DFT results

W2Se3Te (space group P-3m1) | HSE06 | calculated largest gap near EF 0.914 eV | calculated energy gap between occupied and unoccupied states 0.914 eV
As2Se3, two-dimensional (2D) nanosheet | HSEsol | calculated largest gap near EF 1.208 eV | calculated energy gap between occupied and unoccupied states 1.208 eV